Crystal  Case  Method  Remark  Contribution of the assigned motion to the band [%]
low-cristobalite SiO₂(101) (single-silanol coverage: 4.9 nm⁻²)  band of the rock of CH3 bonded to Si (the highest in wavenumber of 3 such; 3 modes per cell) at the reacting site after the step Hf-O-H* + SiMe3(NMe2) → Hf-O-SiMe3* + HNMe2 (earlier: HfCl4 binds at O-H and loses Cl as HCl, then H2O replaces the grafted group's Cl with OH, releasing HCl (three times)), 1.6 nm² cell  r2SCAN+rVV10  the product may have lower forms  65